{"compound": "In₃P₂N", "space_group": "I4̄m2", "method": "r2SCAN meta-GGA", "E_f [eV atom⁻¹]": -0.2}
{"compound": "CaO", "system": "[110]–[001] shear strain: +4.5%", "method": "optB86b-vdW", "strain energy [meV/atom]": 6.566, "shear stress component [GPa]": 3.384}
{"compound": "Cu₂Ga₂SeS₃", "space_group": "C2", "method": "HSE06 hybrid DFT", "crystal density [g cm⁻³]": 4.652, "nearest-neighbor distance averaged over all atoms [Å]": 2.317, "a [Å]": 11.96, "lattice constant b [Å]": 5.423, "c-axis length [Å]": 5.448, "angle β between the conventional lattice vectors a and c [degrees]": 116.8}
{"compound": "Rb₂HgGeSe₄", "space_group": "I4̄2m", "method": "DFT (PBEsol)", "θ_D from elastic constants [K]": 146.2}
{"compound": "RbKPtH₂", "space_group": "R3m", "method": "DFT (PBEsol)", "Hill-averaged shear modulus G_H [GPa]": 6.01, "E_Hill [GPa]": 15.93, "C11 [GPa]": 23.51, "C12 [GPa]": 12.90, "C13 [GPa]": 9.24}
{"compound": "AuPSe₄", "space_group": "P1̄", "method": "r²SCAN+rVV10+SOC", "E_f [eV atom⁻¹]": -0.1}
{"compound": "LiTiIrSn", "space_group": "F4̄3m", "method": "PET-OMAD-S (machine-learned potential)", "average volume per atom [Å³/atom]": 15}
{"compound": "ScMo2Al4", "space_group": "I4/mmm", "method": "r2SCAN meta-GGA", "crystal density [g cm⁻³]": 4.957, "nearest-neighbor distance averaged over all atoms [Å]": 2.643, "a [Å]": 6.608, "c-axis length [Å]": 5.290, "mean bond length between the Mo site and its 10 nearest neighbours [Å]": 2.714}